Calculated properties

Compound; Symmetry; System; Functional; Remark; Axial ⁹¹Zr hyperfine coupling b (A∥ = a + 2b) [MHz]
HfZrO4; Pc; Al on Hf's site next to Sc on Hf's site, polar orthorhombic phase, Hf and Zr in alternate (001) planes, charge -1, spin 1/2, about C1 symmetry, nucleus: Zr with 7 O at 2.02 to 2.33 Å, 2.33 Å from the atom with the most spin; PBEsol on HSE06 geometries; "this charge is never the stable one; the isotropic part lacks core polarization"; -0.52
monoclinic ZrO2; P21/c; Ta–C complex (Ta_Zr–C_O), charge 0, spin 1/2, on the O site with 4 Zr at a mean 2.21 Å, about C1 symmetry, nucleus: Zr with 6 O at 2.04 to 2.31 Å and 1 C at 2.25 Å, 2.25 Å from the atom with the most spin; PBEsol on HSE06 geometries; "hardly checked against measurements for such a metal; this charge is never the stable one; the isotropic part lacks core polarization"; -6.04
baddeleyite-type HfO2; -; N–Zr complex (N_i–Zr_Hf), charge 0, spin 1/2, about C1 symmetry, nucleus: Zr with 7 O at 2.05 to 2.32 Å and 1 N at 2.73 Å, part of the defect, 2.73 Å from the atom with the most spin; r2SCAN on HSE06 geometries; "this charge is never the stable one; the isotropic part lacks core polarization; in a test radical the isotropic part was over 25% off the all-electron value"; -0.65
zircon (ZrSiO4); -; vacancy–Al complex (V_O–Al_Si), charge 0, spin 1/2, about Cs symmetry, nucleus: Zr with 7 O at 2.07 to 2.25 Å, 3.69 Å from the atom with the most spin; DD-PBE0 on HSE06 geometries; the isotropic part lacks core polarization; -9.76
w-AlN; -; Zr–Y complex (Zr_Al–Y_Al), charge 0, spin 1/2, about Cs symmetry, nucleus: Zr with 5 N at 2.05 to 2.72 Å, part of the defect and with the most spin; PBEsol on HSE06 geometries; "hardly checked against measurements for such a metal; the orbital term is left out, and may be large; the isotropic part lacks core polarization"; 14.4